Simulation summary

Q: What does r²SCAN give for hexagonal SmThAl6 (P-6m2, no. 187) (remark: 4f moments left out)?
A: The net spin moment is 0.00 μB/atom.

Q: What does LDA give for orthorhombic AcPt2Ge (Cmcm, no. 63)?
A: The net spin moment is 0.00 μB/atom.

Task: estimate the r²SCAN+D4 result for LuTeBr (P21/m).
Answer: net spin moment 0.00 μB/atom

Q: What does optB86b-vdW give for tetragonal Li3OCl (lithium oxide chloride) (P4/nmm, no. 129)?
A: The net spin moment is 0.00 μB/atom.

Q: What does r²SCAN give for rhombohedral K2NaScBr6 (R3, no. 146)?
A: The net spin moment is 0.00 μB/atom.

Task: estimate the r²SCAN result for ThPt2B2C (I4/mmm).
Answer: net spin moment 0.00 μB/atom

Q: What does r²SCAN give for ZnHfS3 (Pnma)?
A: The net spin moment is 0.00 μB/atom.

Q: What does r²SCAN give for monoclinic LiP (lithium monophosphide) (P21/c, no. 14)?
A: The net spin moment is 0.00 μB/atom.

Task: estimate the vdW-DF3-opt2 result for rhombohedral CsAsO3 (R-3, no. 148).
Answer: net spin moment 0.00 μB/atom

Q: What does r²SCAN+rVV10 give for monoclinic LaCuC (C2/m, no. 12)?
A: The net spin moment is 0.00 μB/atom.

Q: What does r²SCAN give for Li4AsCl (I41/a)?
A: The net spin moment is 0.00 μB/atom.

Task: estimate the r²SCAN result for trigonal CuZn4 (P-3m1, no. 164).
Answer: net spin moment 0.00 μB/atom

Task: estimate the r²SCAN result for rhombohedral La2Ir3Ge (R-3m, no. 166).
Answer: net spin moment 0.00 μB/atom

Task: estimate the r²SCAN+rVV10 result for tetragonal NaRh2ZnAs (I4/mmm, no. 139).
Answer: net spin moment 0.00 μB/atom

Task: estimate the r²SCAN+rVV10 result for BaIn2Te4 (P4/nbm).
Answer: net spin moment 0.00 μB/atom

Q: What does r²SCAN give for tetragonal NaHf4P5 (I4/m, no. 87)?
A: The net spin moment is 0.00 μB/atom.

Q: What does r²SCAN+rVV10 give for orthorhombic ZrVP (Pnma, no. 62)?
A: The net spin moment is 0.00 μB/atom.

Task: estimate the optB86b-vdW result for monoclinic YCBr (C2/m, no. 12).
Answer: net spin moment 0.00 μB/atom

Task: estimate the r²SCAN result for cubic PoO2 (polonium(IV) oxide) (Fm-3m, no. 225).
Answer: net spin moment 0.00 μB/atom

Task: estimate the r²SCAN result for tetragonal Pd2CuAg5 (I4mm, no. 107).
Answer: net spin moment 0.00 μB/atom

Q: What does r²SCAN give for rhombohedral Gd2CF (R-3m, no. 166) (remark: the magnetic order is undecided)?
A: The net spin moment is 3.64 μB/atom.

Q: What does r²SCAN+rVV10 give for monoclinic Rh2ZrTe4 (C2/m, no. 12)?
A: The net spin moment is 0.00 μB/atom.

Task: estimate the r²SCAN result for Li2PtH6 (Fm-3m).
Answer: net spin moment 0.00 μB/atom

Q: What does GGA-PBE give for cubic RhSi2 (Fm-3m, no. 225)?
A: The net spin moment is 0.00 μB/atom.